Task: estimate the rev-vdW-DF2 result for HfZr2S3Se3 (Cm, No. 8).
Answer: volume 23.7 A^3/atom

Q: What does HISS give for Al3B3Sb4As2 (P3m1, No. 156)?
A: The volume is 21.4 A^3/atom.

Q: What does r2SCAN meta-GGA give for Nb2NiAl3 (P63/mmc) (+2.4% biaxial strain in the (10-10) plane)?
A: The volume is 15.3 A^3/atom.

Task: estimate the DFT (PBEsol) result for Ta4AuC2As (P-6m2, No. 187).
Answer: volume 14.3 A^3/atom